Simulation summary

La3YIn4 (space group P4/mmm, no. 123) was studied in vdW-DF2, where its density of states within about 0.4 eV of the Fermi energy equals 0.808 states/eV per atom.

Within GGA-PBEsol, S substituting for O (site 2 of 2) in 6H-BaRuO3 (space group P63/mmc) (1 in 18) is found to have a ΔE_sub of 2.9 eV.

Within r²SCAN, Ti3Pt2NiGe3 (space group Imm2, no. 44) is found to have a formation enthalpy of -0.9 eV per atom.

the (110) TaRuO4 surface (space group I4_1md, no. 109) (film thickness 4.8 Å) was studied in MACE-MPA-0 (machine-learned potential), where its γ_surf equals 1.1 J/m2.

Within r²SCAN, the (100) surface of CrB-type LaGa (space group Cmcm) (8.9 Å film) is found to have a density of states within about 0.2 eV of the Fermi energy of 0.887 states/eV per atom.

Within r²SCAN, Li2NiO6I (space group R3, no. 146) (remark: doubtful) is found to have a density of states within about 0.4 eV of the Fermi energy of 0.406 states/eV per atom and a spin polarization ratio near the Fermi energy of -9.50 %.

the (110) Ca3Pd2Au surface (space group P4/mmm, no. 123) (film thickness 4.9 Å) was studied in GGA-PBEsol, where its γ_surf equals 0.7 J/m2.

Within r²SCAN, VMoCu10 (space group C2/m) (remark: doubtful) is found to have a V–neighbour distance averaged over the 12 closest atoms of 2.609 Å and a Mo–neighbour distance averaged over the 12 closest atoms of 2.616 Å.

Hf-site Zr (next to 6 N) in Hf2Nb2CN3 (space group P4/mmm, no. 123) (1 out of 8) was studied in MS-B86bl, where its density of states within about 0.4 eV of the Fermi energy equals 0.404 states/eV per atom.

Within HSE06, Co3Pd5Ni2 (space group P3m1, no. 156) (remark: doubtful: it includes the strain energy of another functional's geometry) is found to have a formation enthalpy of -0.1 eV per atom.

Ca-site Nb in infinite-layer CaCuO2 (1 out of 8) was studied in r²SCAN, where its cell parameter along the c axis equals 3.173 Å, its avg. dopant–NN distance (8 neighbors) equals 2.205 Å and its relative change in volume per atom equals 1.477 %.

Within GGA-PBEsol, a neutral W-site vacancy in tungsten tetrachloride (space group C2/m, no. 12) (40-atom supercell) is found to have a total spin moment m_s of the cell of 0.000 μB and a largest local magnetic moment (spin contribution) of 0.000 μB.

Within TM, the (110) Pd8Si2S surface (space group C2/m, no. 12) (film thickness 7.6 Å) (remark: doubtful: the cells may differ in a second way, such as a distortion that only some of them made, so their differences needn't come from the stated change) is found to have a density of states within about 0.2 eV of the Fermi energy of 0.485 states/eV per atom.

Within r²SCAN, a neutral Mg-on-Pd antisite (site 4 of 4) in MgTi2Pd9 (space group P4/mmm) (48-atom cell, from the pure elements) is found to have an energy of formation of -0.6 eV.

A neutral O-site vacancy (next to 1 W) in Ba3Sc2WO9 (space group P-3m1, no. 164) (vs. pure elements, 30 atoms/cell) was studied in r²SCAN, where its energy of formation equals 6.4 eV.

the (101) Hf4CuP surface (space group P4/mcc, no. 124) (film thickness 4.0 Å) was studied in HSE06 (remark: doubtful: it includes the strain energy of another functional's geometry), where its γ_surf equals 1.9 J/m2.

Within r²SCAN, Cu-site Pd in a sheet of Cu2SnCl6 (1 out of 8) is found to have a lattice constant a of 6.438 Å, a vertical height h between the lowest and highest atoms of 2.906 Å, an avg. dopant–NN distance (3 neighbors) of 2.600 Å and a ΔA_atom/A_atom of 0.836 %.

A neutral P vacancy (site 3 of 4) in In5AlP6 (space group Pmm2) (24-atom cell, from the pure elements) was studied in r²SCAN, where its energy of formation equals 2.8 eV.

Within GGA-PBEsol, La2AgCu4Ge3 (space group P-4m2) is found to have a density of states within about 0.4 eV of the Fermi energy of 0.422 states/eV per atom.

Within v2-sregTM, Ta4Ru3Al (space group P4/mmm, no. 123) is found to have a density of states within about 0.2 eV of the Fermi energy of 0.875 states/eV per atom.

Within r²SCAN, a neutral Ti-site vacancy in ordered Ti2Ge0.5Si0.5 (space group P4/mcc, no. 124) (24-atom supercell) is found to have a density of states within about 0.4 eV of the Fermi energy of 0.805 states/eV per atom.

A neutral Hg-site vacancy (site 4 of 4) in ordered Hg0.5Zn0.5Se0.25Te0.75 (space group Pm, no. 6) (vs. pure elements, 32 atoms/cell) was studied in MACE-MPA-0 (machine-learned potential), where its energy of formation equals 0.4 eV.

In substituting for Ge (site 3 of 3) in Ca5Ge3O (space group Fmmm) (1 in 12) was studied in AM05 (remark: doubtful: it includes the strain energy of another functional's geometry), where its ΔE_sub equals 0.6 eV.

LiNiH3 (space group R-3m, no. 166) was studied in GGA-PBEsol, where its density of states within about 0.4 eV of the Fermi energy equals 0.139 states/eV per atom.

Within HSE12s+SOC, the (100) Mg2IrSi2 surface (space group P4/mbm, no. 127) (film thickness 9.3 Å) (remark: doubtful: it includes the strain energy of another functional's geometry) is found to have a γ_surf of 1.8 J/m2.

Within LDA, the (100) SrScSn surface (space group P4/nmm, no. 129) (film thickness 4.8 Å) (remark: doubtful: it includes the strain energy of another functional's geometry) is found to have a γ_surf of 0.9 J/m2.

Neutral Cr on the Ti site in ordered Hf0.5Ti0.5Cr2 (space group F-43m, no. 216) (24-atom supercell) was studied in GGA-PBEsol, where its density of states within about 0.4 eV of the Fermi energy equals 0.742 states/eV per atom.

Within HISS, L10 VRh is found to have a density of states within about 0.4 eV of the Fermi energy of 0.763 states/eV per atom.

A (010)-oriented film of Sr2CuGe2 (about 9 Å thick, orientation given in the ordered crystal's axes, with lanthanum in place of the outermost strontium) was studied in HSE06, where its work function φ equals 3.0 eV.

Within GGA-PBEsol, the (100) ordered Cd0.4Hg0.4Zn0.2Te surface (space group I-4m2, no. 119) (film thickness 4.5 Å) is found to have an ionization potential (IP) of 5.1 eV.

Within HSE06, CoPTe (space group P21/c) (remark: doubtful) is found to have a calculated minimum direct energy gap of 1.093 eV.

Neutral interstitial La in Mg3La4Ag (space group P4/mmm, no. 123) (32-atom supercell) was studied in HSE06, where its density of states within about 0.4 eV of the Fermi energy equals 0.737 states/eV per atom.